Computed values

Task: estimate the r2SCAN meta-GGA result for CaLa5Sn3 (space group P6_3/mcm).
Answer: mass density 6.24 g cm⁻³, E_compound − E_competing phases 16 meV per atom, cohesive energy 4.23 eV/atom and electronic density of states at the Fermi level N(EF) 0.56 per eV per atom

Q: What does r2SCAN meta-GGA give for double perovskite La2MgSnO6?
A: The mass density is 6.61 g cm⁻³, the E_compound − E_competing phases is -13 meV per atom and the cohesive energy is 6.06 eV/atom.

Q: What does r²SCAN+rVV10 give for zinc-blende aluminium arsenide (space group F-43m) (NSP calculation)?
A: The mass density is 3.72 g cm⁻³ and the cohesive energy is 4.01 eV/atom.
In the lab, AlAs (F-43m) shows a density of 3.729 g/cm³ (300 K). In the lab, AlAs (zincblende, F-43m) shows a cohesive energy of 774 kJ/mol, or 4.01 eV per atom (heat of atomization at 298 K, from thermochemical data).

Task: estimate the r2SCAN meta-GGA result for CaCu4Ag (space group Cmmm).
Answer: mass density 6.99 g cm⁻³, E_compound − E_competing phases 19 meV per atom, cohesive energy 3.53 eV/atom and electronic density of states at the Fermi level N(EF) 0.37 per eV per atom

Task: estimate the r2SCAN meta-GGA result for manganese tungsten oxide (space group P2/c).
Answer: mass density 7.35 g cm⁻³, E_compound − E_competing phases -87 meV per atom and cohesive energy 6.06 eV/atom
Measurements on MnWO4 (P2/c) find a density of 7.135 g/cm³ (monoclinic).

Q: What does r²SCAN+rVV10 give for BaGeTeO6 (space group P-6c2)?
A: The mass density is 5.52 g cm⁻³, the E_compound − E_competing phases is -55 meV per atom and the cohesive energy is 4.90 eV/atom.

Q: What does r2SCAN meta-GGA give for BaZnGaF7 (space group P2_1/c)?
A: The mass density is 5.14 g cm⁻³, the E_compound − E_competing phases is -4 meV per atom and the cohesive energy is 4.50 eV/atom.

Q: What does r2SCAN meta-GGA give for Be36Si(CN2)35N2 (space group I-42m)?
A: The mass density is 2.15 g cm⁻³, the E_compound − E_competing phases is 95 meV per atom and the cohesive energy is 5.74 eV/atom.

Q: What does r2SCAN meta-GGA give for Zn2Ga2O5 (space group P6_3/mmc)?
A: The mass density is 5.94 g cm⁻³, the E_compound − E_competing phases is 88 meV per atom and the cohesive energy is 4.38 eV/atom.

Task: estimate the OFR2 result for V5C2 (space group C2/c).
Answer: mass density 6.29 g cm⁻³ and electronic density of states at the Fermi level N(EF) 0.43 per eV per atom

Task: estimate the r2SCAN meta-GGA result for SmMn6Ge6 (space group P6/mmm).
Answer: mass density 7.92 g cm⁻³, E_compound − E_competing phases 65 meV per atom and electronic density of states at the Fermi level N(EF) 0.29 per eV per atom

Task: estimate the r2SCAN meta-GGA result for Zr3CoP2 (space group Pnma).
Answer: mass density 6.53 g cm⁻³, E_compound − E_competing phases 8 meV per atom and electronic density of states at the Fermi level N(EF) 0.56 per eV per atom

Q: What does r2SCAN meta-GGA give for CeZr11O24 (space group P1)?
A: The mass density is 5.85 g cm⁻³, the E_compound − E_competing phases is 21 meV per atom and the cohesive energy is 7.46 eV/atom.

Task: estimate the r2SCAN meta-GGA result for Sr2MgAg2 (space group C2/c).
Answer: mass density 4.69 g cm⁻³, E_compound − E_competing phases 10 meV per atom, cohesive energy 2.45 eV/atom and electronic density of states at the Fermi level N(EF) 0.54 per eV per atom

Task: estimate the OFR2 result for Mg6GaSn2 (space group Immm).
Answer: mass density 3.47 g cm⁻³ and electronic density of states at the Fermi level N(EF) 0.30 per eV per atom

Task: estimate the r²SCAN+D4 result for Bi2AlS4Br (space group Pm).
Answer: mass density 4.73 g cm⁻³ and E_compound − E_competing phases 105 meV per atom

Q: What does r²SCAN+rVV10 give for CdSb4Se7 (space group C2/m)?
A: The mass density is 5.87 g cm⁻³, the E_compound − E_competing phases is 18 meV per atom and the cohesive energy is 2.96 eV/atom.

Task: estimate the r2SCAN meta-GGA result for NaMg30AlO32 (space group P4/mmm).
Answer: mass density 3.60 g cm⁻³, E_compound − E_competing phases 13 meV per atom and cohesive energy 5.25 eV/atom

Q: What does r2SCAN meta-GGA give for diyttrium trisulfate (space group R-3c)?
A: The mass density is 2.66 g cm⁻³, the E_compound − E_competing phases is -106 meV per atom and the cohesive energy is 5.33 eV/atom.
In the lab, Y2(SO4)3 (phase not stated) shows a density of 2.61 g/cm³.

Q: What does r²SCAN+rVV10 give for Zn2MnTa2O8 (space group C2/c)?
A: The mass density is 7.59 g cm⁻³, the E_compound − E_competing phases is 4 meV per atom and the cohesive energy is 6.07 eV/atom.

Q: What does r²SCAN+rVV10 give for Cs3K (space group P63/mmc)?
A: The mass density is 1.74 g cm⁻³, the E_compound − E_competing phases is 12 meV per atom, the cohesive energy is 0.81 eV/atom and the electronic density of states at the Fermi level N(EF) is 1.02 per eV per atom.

Task: estimate the r2SCAN meta-GGA result for HfTiRe (space group P4/nmm).
Answer: mass density 12.90 g cm⁻³, E_compound − E_competing phases 110 meV per atom, cohesive energy 6.46 eV/atom and electronic density of states at the Fermi level N(EF) 0.55 per eV per atom

Q: What does r2SCAN meta-GGA give for CuCdAlTe3 (space group I-42d)?
A: The mass density is 5.44 g cm⁻³, the E_compound − E_competing phases is 14 meV per atom and the cohesive energy is 3.02 eV/atom.

Task: estimate the r2SCAN meta-GGA result for CoSi4 (space group I4/mmm).
Answer: mass density 4.08 g cm⁻³, E_compound − E_competing phases 130 meV per atom, cohesive energy 4.79 eV/atom and electronic density of states at the Fermi level N(EF) 0.22 per eV per atom

Task: estimate the r2SCAN meta-GGA result for Pt2GeBi3 (space group Pm).
Answer: mass density 12.26 g cm⁻³, E_compound − E_competing phases 45 meV per atom, cohesive energy 3.94 eV/atom and electronic density of states at the Fermi level N(EF) 0.29 per eV per atom

Task: estimate the r2SCAN meta-GGA result for BaHf4N6 (space group Cmcm).
Answer: mass density 10.44 g cm⁻³, E_compound − E_competing phases 19 meV per atom and cohesive energy 6.89 eV/atom

Task: estimate the r²SCAN+rVV10 result for Td-tantalum iridium tetratelluride.
Answer: mass density 9.15 g cm⁻³, E_compound − E_competing phases -35 meV per atom, cohesive energy 4.74 eV/atom and electronic density of states at the Fermi level N(EF) 0.15 per eV per atom

Task: estimate the r2SCAN meta-GGA result for antiperovskite Sr3SnO.
Answer: mass density 4.84 g cm⁻³, E_compound − E_competing phases -56 meV per atom and cohesive energy 3.99 eV/atom
When it is measured, the density is 4.78 g/cm³ (perovskite type).

Q: What does r2SCAN meta-GGA give for Ba2LuBiO6 (space group R-3)?
A: The mass density is 8.09 g cm⁻³, the E_compound − E_competing phases is -98 meV per atom and the cohesive energy is 5.45 eV/atom.

Q: What does r²SCAN+U+rVV10 give for Ca2NiO3Br (space group P4/nmm)?
A: The mass density is 4.29 g cm⁻³, the E_compound − E_competing phases is 41 meV per atom and the electronic density of states at the Fermi level N(EF) is 0.15 per eV per atom.

Task: estimate the r²SCAN+rVV10 result for diopside (calcium magnesium disilicate) (space group C2/c).
Answer: mass density 3.31 g cm⁻³, E_compound − E_competing phases -19 meV per atom and cohesive energy 6.32 eV/atom
In the lab, CaMgSi2O6 (C2/c) shows a density of 3.31 g/cm³ (diopside, single crystal, 298 K).

Q: What does r2SCAN meta-GGA give for TaPt2 (space group Immm)?
A: The mass density is 20.01 g cm⁻³, the E_compound − E_competing phases is 17 meV per atom, the cohesive energy is 7.24 eV/atom and the electronic density of states at the Fermi level N(EF) is 0.50 per eV per atom.